Calculated properties

gallium monophosphide (GaP) [F-43m, No. 216], Ga-site Si at a perfect 60° dislocation with Ga core, Burgers vector 1/2⟨110⟩, line along ⟨110⟩, glide plane (111), core structure: glide set, with a 5/7 ring and a single period, one defect per 15.4 Å of line by HSE06 on r²SCAN geometries (remark: not checked against measurements) => most stable charge state at the dislocation core with the Fermi level at mid-gap -1 e, stable q (bulk site, EF − EV = Eg/2) 1 e
Si [Fd-3m], interstitial F at the 90° Shockley partial, Burgers vector 1/6⟨112⟩, line along ⟨110⟩, glide plane (111), core structure: glide set, with the single-period reconstruction, one defect per 15.4 Å of line by HSE06 on r²SCAN geometries (remark: not checked against measurements) => most stable charge state at the dislocation core with the Fermi level at mid-gap 1 e, stable q (bulk site, EF − EV = Eg/2) 1 e, Fermi level above the bulk VBM at which the defect at the core changes between charge states +1 and -1 0.75 eV, (+1/-1) transition level above the bulk valence band maximum for the defect in bulk material 0.83 eV
SiC [P63mc], Cr on Si's site at the Si core of the basal 30° Shockley partial, 4H polytype, Burgers vector 1/3⟨1-100⟩, line along ⟨11-20⟩, glide plane (0001), core structure: glide set, with its core atoms paired along the line, one defect per 12.3 Å of line by HSE06 on r²SCAN geometries (remark: not checked against measurements) => most stable charge state at the dislocation core with the Fermi level at mid-gap 0.00 e, stable q (bulk site, EF − EV = Eg/2) 0.00 e, Fermi level above the bulk VBM at which the defect at the core changes between charge states +1 and 0 0.98 eV, Fermi level above the bulk VBM at which the defect at the core changes between charge states 0 and -1 1.82 eV, (+1/0) transition level above the bulk valence band maximum for the defect in bulk material 0.01 eV, (0/-1) transition level above the bulk valence band maximum for the defect in bulk material 2.36 eV